Computed values

crystal	symmetry	case	functional	remark	result
(11-20) trigonal Co2Pd surface	P-3m1, #164	film thickness 3.9 Å	PBE	-	surface energy γ 1.91 J m⁻²
(110) tetragonal Hf2MnCo surface	P4/mmm, #123	film thickness 8.8 Å	PBEsol	doubtful	average DOS within approximately ±0.2 eV of the Fermi level 1.223 states/eV per atom
(11-20) rhombohedral TlYS2 surface	R-3m, #166	film thickness 7.9 Å	vdW-DF-C09	-	surface energy γ 0.90 J m⁻²
monoclinic ordered YSc1.5Al0.5N3	Cm, #8	-	PET-OMat-S (machine-learned potential)	-	E_f -1.67 eV/atom
trigonal PtCuAl3	P3m1, #156	-	PBE	-	lattice parameter a 4.239 Å; c lattice constant 5.075 Å
monoclinic PdTiMoS6	Cm, #8	Se dopant on a S site (site 4 of 6), 1 out of 18	PET-OMat-S (machine-learned potential)	doubtful: it includes the strain energy of another functional's geometry	substitutional energy 0.15 eV
1T-TiS2	P-3m1	neutral Ti interstitial, 27-atom cell, Ti-rich	r²SCAN+rVV10	doubtful: it includes the strain energy of another functional's geometry	ΔE_f -2.94 eV
Ag2GeS3	Cmc21	(100) surface, 17.5 Å film	r2SCAN	-	VBM depth below vacuum 5.76 eV
(11-20) trigonal Ba2SrSi6 surface	P-3m1, #164	film thickness 4.0 Å	PET-OMat-S (machine-learned potential)	-	surface energy γ 0.60 J m⁻²
wurtzite AlAs	P63mc	(11-20) surface, 16.2 Å film	PET-OMat-S (machine-learned potential)	-	surface energy γ 0.63 J m⁻²
HfTiO4	Pmc21	Sc substituting for Ti, 1 in 4	PBEsol	-	lattice parameter a 3.913 Å; length of lattice vector b 9.207 Å; c lattice constant 6.318 Å; average distance from the dopant site to its 5 nearest neighbors 2.036 Å; per-atom volume change ΔV/V_0 3.730 %
(10-10) hexagonal InGa2P3 surface	P6_3mc, #186	film thickness 3.4 Å	r2SCAN	-	average nearest-neighbor distance 2.319 Å; slab thickness between the outermost nuclei 2.175 Å; minimum interatomic distance 2.282 Å
(010) orthorhombic AlB2P2As surface	Imm2, #44	film thickness 6.9 Å	PBEsol	-	average nearest-neighbor distance 2.055 Å; slab thickness between the outermost nuclei 5.771 Å; minimum interatomic distance 1.944 Å
hexagonal ordered W0.5Mo0.5Se2	P-6m2, #187	Sb dopant on a Mo site, +2.4% (0001) epitaxial strain, dopant fraction 1/4	PBE+D3(BJ)	-	calculated E_LUMO − E_HOMO 0.000 eV
orthorhombic WMo2ReS8	Pmm2, #25	-	GFN1-xTB (tight binding)	doubtful: it relaxed to a cell whose proportions differ from the given one's by over 8%	average DOS within approximately ±0.4 eV of the Fermi level 0.217 states/eV per atom
(111) antifluorite K2S surface	-	film thickness 17.2 Å	LDA	-	electron affinity (EA) 0.71 eV